Simulation summary

formula & case & theory & remark & ²⁹Si Fermi contact term [MHz] & anisotropic ²⁹Si hyperfine constant b (A∥ = a + 2b) [MHz] \\
\hline
3C-silicon carbide & Mo-on-Si substitution, 3C polytype, charge 0, spin 1, about Td symmetry, nucleus: Si with 4 C at 1.89 Å, 4.36 Å from the atom with the most spin, mean of 6 alike & r2SCAN on HSE06 geometries & the isotropic part lacks core polarization & -1.07 & -0.18 \\